1. alpha-titanium, interstitial helium diffusion, path: the lowest for long-range travel: PBEsol (remark: a rival form or path lies close; it may have changed its form; this method missed its lab check) migration barrier at +2% biaxial strain in the (001) plane 0.280 eV